Calculated properties

- MgNb2O6 [Pbcn], at 600 K: r2SCAN lattice thermal conductivity along the a axis 2.9 W/(m K), phonon thermal conductivity along b 2.7 W/(m K), lattice thermal conductivity along the c axis 4.3 W/(m K)